Calculated properties

Compound; Symmetry; Theory; Result
TiFe2Ga; P4/mmm; rVV10; "c12 107.8 GPa; c13 144.2 GPa; c33 234.0 GPa; c44 111.7 GPa; maximum atom-resolved spin moment 0.571 μB; magneto-crystalline anisotropy energy per atom (positive values indicate an easy axis) -0.003 meV/atom"
Heusler MnNi2Sb; -; r2SCAN; "c12 145.4 GPa; c44 78.50 GPa; maximum atom-resolved spin moment 3.901 μB; Poisson's ratio (Voigt–Reuss–Hill average) 0.405"
Hf2CrMn; Fm-3m, cubic; r2SCAN; "c12 82.00 GPa; c44 60.91 GPa; maximum atom-resolved spin moment 2.889 μB; Poisson's ratio (Voigt–Reuss–Hill average) 0.285; longitudinal wave speed cL in a polycrystal 4.378 km/s; S-wave velocity of the polycrystalline material 2.400 km/s"
FeCo2Pb; Fm-3m, cubic; PBEsol; "c12 150.0 GPa; c44 53.93 GPa; maximum atom-resolved spin moment 2.947 μB; Poisson's ratio (Voigt–Reuss–Hill average) 0.401; longitudinal wave speed cL in a polycrystal 4.219 km/s; S-wave velocity of the polycrystalline material 1.715 km/s"